Computed values

formula	theory	result
Rb2TeCl6(100) deposited on CdCN2(01-12), lattice match 2	r²SCAN+rVV10	interface separation energy 0.269 J/m^2; closest atomic contact across the interface 2.72 Å; dipole-induced potential shift at the interface -0.625 eV
Pd2B(010) deposited on PbO(100)	r²SCAN+rVV10	closest atomic contact across the interface 2.83 Å; dipole-induced potential shift at the interface 1.00 eV
In0.0625Al0.875Ga0.0625Sb/InAs on InAs0.9375Sb0.0625(110)	HSE06 with spin–orbit coupling	Ec(InAs) - Ec(In0.0625Al0.875Ga0.0625Sb) -1.40 eV; Ev(In0.0625Al0.875Ga0.0625Sb) - Ev(InAs) 0.312 eV; theoretical band gap of In0.0625Al0.875Ga0.0625Sb 1.33 eV; theoretical band gap of InAs 0.245 eV
Ti on CdSe(10-10)	DFT-r2SCAN	interface energy E_int -0.679 J/m^2
GaSb/In0.5Al0.375Ga0.125As0.75Sb0.25 interface, pseudomorphic on GaSb(001)	HSE06 with spin–orbit coupling	Ec(In0.5Al0.375Ga0.125As0.75Sb0.25) - Ec(GaSb) -0.339 eV; Ev(GaSb) - Ev(In0.5Al0.375Ga0.125As0.75Sb0.25) 0.438 eV; theoretical band gap of GaSb 0.589 eV; theoretical band gap of In0.5Al0.375Ga0.125As0.75Sb0.25 0.688 eV
Ba3V2O8(0001) on Cu2O(111)	r²SCAN+rVV10 with HSE06 band edges	Ev(Ba3V2O8) - Ev(Cu2O) -2.43 eV; Ec(Ba3V2O8) - Ec(Cu2O) 0.960 eV
Cr(110)/KBr(001) (rock salt type) interface	r²SCAN+rVV10 with HSE06 band edges	Schottky barrier to the conduction band 1.25 eV
SnO2(101) deposited on KBrO3(11-20)	r²SCAN+rVV10	interface separation energy 0.917 J/m^2; closest atomic contact across the interface 2.11 Å; dipole-induced potential shift at the interface 1.69 eV